At the r2SCAN level, a Zn atom (bonded to 4 O; 3.93 Å from the defect) at an O vacancy holding two H (charge 0; as two H on metals; the missing O was bonded to 2 In, 1 Ga and 1 Zn; nearest metals Zn at 2.0 Å, Ga at 2.4 Å, In at 2.5 Å, In at 2.5 Å and Ga at 3.3 Å) in low-density amorphous InGaZnO4 (4.75 g/cm³) (remark: such values missed their lab check; a learned potential made the glass; the sign means little, as η is near 1) shows a C_Q (e²qQ/h) of ⁶⁷Zn of -5.6 MHz and an EFG asymmetry parameter η of 0.93.